We ran PET-OMat-S (machine-learned potential) on Na4C4P3N (Fmm2) (remark: doubtful: the cell and its end members may not have kept one structure) and found that its ΔH_mix relative to NaCN (Pmmn) and NaCP (Pmmn) is 43.14 meV per atom.